First-principles data

Within HSE06, Y on Hf's site next to a vacancy of O in monoclinic HfO2 in P21/c is found to have an E(+1/0) - E_VBM of 3.88 eV, an E_CBM - E(+1/0) of 1.81 eV, an E(0/-1) - E_VBM of 4.51 eV, an E_CBM - E(0/-1) of 1.18 eV, an E(-1/-2) - E_VBM of 5.58 eV and an E_CBM - E(-1/-2) of 0.11 eV.

A Ge antisite on the Zn site (GeZn) in stannite-type Cu2ZnGeSe4 was studied in r2SCAN with HSE06 band edges (remark: further charges may be stable), where its E(+2/+1) - E_VBM equals 0.20 eV, its E_CBM - E(+2/+1) equals 0.60 eV, its E(+1/0) - E_VBM equals 0.43 eV and its E_CBM - E(+1/0) equals 0.37 eV.

Within HSE06, substitutional F on the O site (FO) in CaGeO3 perovskite in Pnma (crystallographic site 4c, frac. coords. [0.49, 0.25, 0.57]) is found to have an E(+1/0) - E_VBM of 3.86 eV and an E_CBM - E(+1/0) of 0.02 eV.

Ca vacancy in Ca2NF in Fd-3m was studied in r2SCAN with HSE06 band edges, where its E(-1/-2) - E_VBM equals 1.55 eV and its E_CBM - E(-1/-2) equals 1.45 eV.

Mo on Y's site in Y2Mo3O12 in Pba2 (site 4c at 0.19 0.5 0.47) was studied in HSE06, where its E(+3/+2) - E_VBM equals 1.01 eV, its E_CBM - E(+3/+2) equals 4.02 eV, its E(+2/+1) - E_VBM equals 1.83 eV, its E_CBM - E(+2/+1) equals 3.20 eV, its E(+1/0) - E_VBM equals 3.30 eV and its E_CBM - E(+1/0) equals 1.73 eV.

Within HSE06, H at an interstitial site (H_i) in Ca3Al2P4 in C2/c is found to have an E(+1/-1) - E_VBM of 1.18 eV and an E_CBM - E(+1/-1) of 0.75 eV.

Within r2SCAN with HSE06 band edges, Zn on Sr's site in Sr3ZnPtO6 in R-3c (remark: further charges may be stable) is found to have an E(+1/0) - E_VBM of 0.58 eV and an E_CBM - E(+1/0) of 3.81 eV.

Within HSE06, a Cu antisite on the Mg site (Cu_Mg) in CuMgVO4 in Cmcm (remark: further charges may be stable) is found to have an E(0/-1) - E_VBM of 1.42 eV and an E_CBM - E(0/-1) of 1.22 eV.

Substitutional Fe on the Ge site (FeGe) in BaGeSiS4 in P21/m was studied in r2SCAN+rVV10 with HSE06 band edges, where its E(+1/0) - E_VBM equals 0.94 eV, its E_CBM - E(+1/0) equals 2.46 eV, its E(0/-1) - E_VBM equals 2.66 eV and its E_CBM - E(0/-1) equals 0.74 eV.

Within HSE06, H at an interstitial site (H_i) in Sc2SeS2 in Immm is found to have an E(+1/-1) - E_VBM of 1.91 eV and an E_CBM - E(+1/-1) of 0.22 eV.

A pair made of Ni at an interstitial site and an As substitutional (Ni_i–As_Si) in diamond cubic Si was studied in r2SCAN (remark: As_Si–Ni_i(0) is lower with its parts further apart), where its E(+1/0) - E_VBM equals 0.74 eV.

Within r2SCAN with HSE06 band edges, substitutional Li on the Ca site (LiCa) in BaCaGa4O8 in Imm2 is found to have an E(+1/0) - E_VBM of 1.20 eV, an E_CBM - E(+1/0) of 3.73 eV, an E(0/-1) - E_VBM of 1.35 eV and an E_CBM - E(0/-1) of 3.58 eV.

Within HSE06, a Fe-on-Tb substitution in Tb2SiCl2 in P-3m1, #164 (remark: 4f levels left out) is found to have an E(0/-1) - E_VBM of 0.12 eV and an E_CBM - E(0/-1) of 0.07 eV.

Within HSE06, substitutional F on the O site (FO) in β-Tl2TeO3 (4e site (0.11, 0.7, 0.34)) is found to have an E(+1/-1) - E_VBM of 2.36 eV and an E_CBM - E(+1/-1) of 0.73 eV.

Substitutional Si on the P site (SiP) in Au3SnP7 in P21/m (crystallographic site 4f, (x, y, z) = (0.17, 0.08, 0.83)) was studied in HSE06, where its E(0/-1) - E_VBM equals 0.02 eV and its E_CBM - E(0/-1) equals 0.46 eV.

H at an interstitial site (H_i) in Y3TaO7 in C2221 was studied in DD-RSH-CAM, where its E(+1/-1) - E_VBM equals 4.25 eV and its E_CBM - E(+1/-1) equals 2.25 eV.